Mn₃PbBa₃O₁₀ in Cmc2₁, No. 36 by DFT-r2SCAN -> crystal density 6.64 g/cc, decomposition energy ΔE_d (compound minus competing phases) 45 meV per atom, cohesion energy 5.18 eV atom⁻¹
SnAuPtSc₂Sb in Pmm2, No. 25 by DFT-HSE06 -> E_form -1.1 eV atom⁻¹
PtGeS in Pca21, temperature: 300 by r²SCAN+rVV10 -> c-axis lattice thermal conductivity at room temperature from the Boltzmann transport equation with r2SCAN 29.06 W/(m·K)
BaCaSn in Pnma by DFT-HSE06 -> V/N 38 Å3/atom
ScB3 in P6/mmm, (21-31) surface by DFT-r2SCAN -> surface energy per unit area 1.6 J/m²
Pd₇Mg₅Li₁₇Ge₇Te₄ in R3m, No. 160 by r²SCAN+rVV10, for the best-conducting or the mean polarisation -> energy of the first plasmon for the polarisation of highest conductivity or averaged over polarisations 2.06 eV
Na₂N in Imm2, No. 44 by rev-vdW-DF2 -> crystal density 1.35 g/cc, decomposition energy ΔE_d (compound minus competing phases) 73 meV per atom, total density of states (TDOS) at E_F 0.42 per eV per atom
YLa₃Si₈ in P6/mmm, No. 191 by DFT-r2SCAN -> V/N 21 Å3/atom